Calculated properties

Task: estimate the MACE-MPA-0 (machine-learned potential) result for Lu2Ga (I4/mmm, No. 139).
Answer: bulk elastic modulus 57 GPa

Task: estimate the GGA-PBEsol result for BaIr2O6 (P-31m, No. 162).
Answer: bulk elastic modulus 95 GPa

Q: What does MACE-MPA-0 (machine-learned potential) give for ScInCO (R-3m, No. 166)?
A: The bulk elastic modulus is 125 GPa.

Task: estimate the HSE result for Zr3TiO (Pm-3m, No. 221).
Answer: bulk elastic modulus 142 GPa

Q: What does PET-OMAD-S (machine-learned potential) give for tetragonal zircon BiVO4 (I4_1/amd, No. 141)?
A: The bulk elastic modulus is 117 GPa.
In the lab, BiVO4 (C2/c) shows a bulk modulus of 150 GPa.

Q: What does MACE-MPA-0 (machine-learned potential) give for YLaRu2Sn2 (P4mm, No. 99)?
A: The bulk elastic modulus is 64 GPa.

Task: estimate the PET-MAD-S 1.6 (machine-learned potential) result for V5Al (Cmmm, No. 65).
Answer: bulk elastic modulus 153 GPa

Q: What does GGA-PBEsol give for Hf2TiAlC4 (Pmmm, No. 47)?
A: The bulk elastic modulus is 231 GPa.

Q: What does MACE-MPA-0 (machine-learned potential) give for Mn3CoSn8 (P422, No. 89)?
A: The bulk elastic modulus is 61 GPa.

Q: What does r²SCAN give for KCdSbI5Br (P1)?
A: The bulk elastic modulus is 12 GPa.

Q: What does PET-OMat-S (machine-learned potential) give for Be2Zn (Fd-3m, No. 227)?
A: The bulk elastic modulus is 107 GPa.

Task: estimate the PET-OMAD-S (machine-learned potential) result for SrCu2O4 (Pmna, No. 53).
Answer: bulk elastic modulus 75 GPa

Task: estimate the PET-OMAD-S+D3(BJ) (machine-learned potential) result for In2Ga4AlSb7 (Imm2).
Answer: bulk elastic modulus 51 GPa

Task: estimate the MACE-MPA-0 (machine-learned potential) result for ordered Sc0.4Ga0.6N (Imm2, No. 44).
Answer: bulk elastic modulus 140 GPa

Task: estimate the PET-OMAD-S (machine-learned potential) result for AlB3P4 (Cm, No. 8).
Answer: bulk elastic modulus 129 GPa

Task: estimate the GGA-PBEsol result for Zr5NbN6 (P-6m2, No. 187).
Answer: bulk elastic modulus 275 GPa